DFT results

formula, symmetry, theory, hole effective mass m_h* harmonically averaged over directions [m_e]
AsB3O6, "C2, no. 5", LDA, 2.937